DFT results

Q: What does HSE06 give for a C atom (bonded to 4 Si at 1.86 to 1.90 Å; 3.2 Å from the defect's centre; 0.7 Å into the 4H-SiC from the interface at the C face (000-1) of 4H-SiC) at Si on C's site (charge 0; 0.4 Å into the 4H-SiC from the interface at the C face (000-1) of 4H-SiC) in a stack of SiO2 on the {0001} faces of 4H-SiC (remark: one small model of the interface)?
A: The intrinsic-atomic-orbital (IAO) charge of C (ground state) is -1.11 e.